{"formula": "InGaS2", "sg": "P63mc", "case": "under +1.5% of biaxial strain in the (0001) plane", "xc": "hybrid DFT (HSE06)", "calculated maximum gap around the Fermi energy [eV]": 1.593, "calculated energy separation between the highest filled and lowest empty states [eV]": 1.593}
{"formula": "trigonal GaAlN2", "sg": "P3m1, No. 156", "case": "Ge on the Al site (Ge_Al), sublattice concentration 1/9", "xc": "PW91", "calculated maximum gap around the Fermi energy [eV]": 2.683, "calculated energy separation between the highest filled and lowest empty states [eV]": 0.000}
{"formula": "orthorhombic V2O5", "sg": "Pmmn, No. 59", "measured": "band gap = 2.1 eV", "xc": "DFT (PBE)", "calculated maximum gap around the Fermi energy [eV]": 1.782, "calculated energy separation between the highest filled and lowest empty states [eV]": 1.782}
{"formula": "trigonal GeSi3", "sg": "P3m1, No. 156", "xc": "HSEsol", "calculated maximum gap around the Fermi energy [eV]": 0.812, "calculated energy separation between the highest filled and lowest empty states [eV]": 0.812}